Simulation summary

We ran RPBE on rescaled rev-vdW-DF2 geometries on In-doped stepped Ir(211) (one dopant atom on the Ir site 0.7 Å below the surface) (In displaced from the lattice site after relaxation) (remark: the same calculation in rev-vdW-DF2 missed its lab check on pure metals) and found that its substitutional impurity formation energy (μ_In set by gaseous InH3 minus 3/2 H2, μ_Ir by bulk solid Ir) is -2.90 eV and its segregation energy ΔE_seg referenced to a like site 4.6 Å beneath the surface (negative values favour this site) is -2.09 eV.
When substitutional Zr at a top-layer Si site of the Si-terminated tetragonal MoSi2(112) surface is calculated with RPBE on rescaled rev-vdW-DF2 geometries (remark: the same calculation in rev-vdW-DF2 missed its lab check on pure metals), the formation energy of substitutional Zr on the Si site (referenced to the elemental solids) is -0.28 eV and the segregation energy ΔE_seg referenced to a like site 4.4 Å beneath the surface (negative values favour this site) is -1.59 eV.
We ran RPBE on rescaled rev-vdW-DF2 geometries on one germanium atom replacing silicon in the outermost plane of the silicon-terminated (111) face of TiSi2 in the C54 structure (axes chosen so that a < b < c) (remark: the same calculation in rev-vdW-DF2 missed its lab check on pure metals; the clean surface is partly reconstructed) and found that its formation energy of substitutional Ge on the Si site (referenced to the elemental solids) is -0.23 eV and its segregation energy ΔE_seg referenced to a like site 4.4 Å beneath the surface (negative values favour this site) is -0.59 eV.
We ran RPBE on rescaled rev-vdW-DF2 geometries on Ru in place of one Rh atom in the top plane of the Rh(110) surface (remark: the same calculation in rev-vdW-DF2 missed its lab check on pure metals) and found that its formation energy of substitutional Ru on the Rh site (referenced to the elemental solids) is 0.41 eV and its segregation energy ΔE_seg referenced to a like site 5.2 Å beneath the surface (negative values favour this site) is 0.38 eV.